Computed values

crystal, space group, system, method, remark, result
Rh, "Fm-3m, cubic", "randomly distributed substitutional As on Rh sites, 12.0 per 100 lattice sites, atoms at rest, averaged over directions", LDA + Kubo-Greenwood on PBEsol geometries, -, electrical resistivity in the T → 0 limit 46.4 micro-ohm cm; ρ_res/c (c = defect concentration) 3.9 μΩ cm per % of sites
Ge, -, "divacancy (VGe–VGe), in its lowest form at each charge", r2SCAN, the spin is unsure, "defect relaxation volume for q = 0 -26.9 Å^3; slope of the defect formation energy versus biaxial strain in the (001) plane (tensile positive) for charge state 0 157 meV/%; minimum ∂E_form/∂ε over orientations, uniaxial tension along [110] with lateral relaxation, charge state 0 23 meV/%; strain sensitivity of the defect formation energy under [110] uniaxial tensile stress, signed maximum over orientations (q = 0) 131 meV/%"
"rearranged fluorinated (-111)-oriented monoclinic HfO2 surface with F, after adsorption of 6.1 × 10¹⁴ HF molecules/cm²", -, "removal of one surface atom as HfF4(g), 1.31 nm² cell", r2SCAN+rVV10, "not checked against measurements; a rebuilt layer, which a real surface needn't reach; an upper bound", "E_removal (easiest site found, any ligands from the surface) 2.58 eV"
TaAl3, "I4/mmm, tetragonal", "D022 structure, in tension along [111], other stresses relaxed", RPBE, past the first instability in r2SCAN, true stress σ at a tensile strain of 30% 18.6 GPa
near-interface O vacancy at the nitrided SiO2/Si(001) interface, -, "2.7 Å into the amorphous SiO2 from interface 1, at a site bonded to 2 Si", HISS, one site in one model; the same calculation in HSE06 missed its lab check, effective correlation energy U for defect charge q = +1 -0.40 eV
Ta, "Im-3m, cubic", substitutional Zr on the Ta site at the maximum of the generalized stacking fault energy (GSFE) curve for 1/2[1-11] slip on the (110) plane, PBEsol on r2SCAN geometries, not checked against measurements, segregation energy at the site closest to the fault plane (negative = bound) -0.269 eV
β-Ga2O3, C2/m, "Be on Ga's site next to In on Ga's site, charge 0, spin 1/2, on the Ga site with 4 O at a mean 1.84 Å and the Ga site with 6 O at a mean 2.00 Å, about C1 symmetry, nucleus: In with 6 O at 2.06 to 2.22 Å, part of the defect, 2.22 Å from the atom with the most spin", r2SCAN on HSE06 geometries, -, CQ(¹¹⁵In) 177 MHz; Voronoi spin population of the atom -0.005 electrons
SnS-type SnTe monolayer, -, "at +4% strain along the zigzag axis with the other axis held, in a form that is relaxed from a start with the two planes slid opposite ways, and the metals close together between the chalcogens, on the polar form's lattice", LDA, "not checked against measurements; the gap closes, so it's sensitive to the k-mesh; the polar form is unstable", energy referenced to the polar state 334.32 meV per 4-atom cell
reaction 3 MoO2Cl2(g) + 4 N2H4(g) → Mo(s) + 2 MoOCl3(g) + 4 H2(g) + 4 N2(g) + 4 H2O(g), -, -, CCSD(T) with measured sublimation enthalpies, -, 298 K reaction enthalpy -4.61 eV
CuCl surface with (110) orientation, -, "ligand transfer Cl* + HCOOH → HCOO* + HCl, which hands HCOO to a top Cu atom (originally bonded to 3 Cl), 1.60 nm² cell", r2SCAN+rVV10, "this method missed its lab check on barriers; a lower path may exist; the whole slab distorted, so it may not be the real surface", activation barrier relative to the adsorbed state 1.26 eV; transition-state energy relative to the separated reactants 0.57 eV; reverse barrier from the adsorbed products 0.34 eV
bare (100) surface of MgO, -, "band of the umbrella of CH3 bonded to Mg and Si (one mode per cell) at the reacting site after the step SiMe3(NMe2) → SiMe3* + NMe2*, 1.4 nm² cell", HSE06-D3(BJ), such values missed their lab check in r2SCAN+rVV10; the product may have lower forms, band position (harmonic approximation) 1251 cm-1
C6H5NH2 adsorbed on clean ZrN(100), -, "coverage 0.73 per nm², intact", rev-vdW-DF2, the same calculation in r2SCAN+rVV10 missed its lab check, "adsorption energy, negative when adsorption is favourable -1.45 eV"
AlN, -, "N–Ge defect pair (N_i–Ge_Al), charge -1, spin 1/2, about Cs symmetry", PBEsol on HSE06 geometries, this charge is never the stable one, sum of Al atomic spin populations 0.19 electrons; sum of Ge atomic spin populations 0.29 electrons; sum of N atomic spin populations 0.52 electrons
transition state of the gas-phase ligand exchange TiCpCl3 + AlH3 → TiHCl3 + AlH2Cp, -, "singlet path, step 1 of 2", ωB97X-D3(BJ), -, distance between the Al and C atoms that become bonded in the reaction 2.75 Å; Al–C Mayer BO (bond made in the reaction) 0.10
InGaZnO4 in the amorphous state, -, "reaction In-O + NH3 → In-NH2 + H-O of one molecule with one In-O bond, at one 2.13 Å bond picked as typical, with the attacked In bonded to 5 O, and the leaving O to 1 Ga, 2 Zn and 1 In at angles of 110°, 114° and 116° to the bond", r2SCAN+rVV10, this method missed its lab check on reaction energies; a learned potential made the glass; other bonds change too; the search is unsure in glasses with a metal, ΔrG at 25 °C and gas partial pressures of 1 bar each 2.09 eV; ΔrG at 400 °C and gas partial pressures of 1 bar each 2.74 eV; ΔrG at 900 °C and gas partial pressures of 1 bar each 3.56 eV
the reaction Mo((CH3)3CN)2(N(CH3)2)2* → Mo((CH3)3CN)2(CH3NCH2)(N(CH3)2)* + H* on Si-terminated Mo5Si3(110), -, -, RPBE//rev-vdW-DF2, this method puts whole depositions too far uphill, reaction energy for separately adsorbed reactants and products 1.29 eV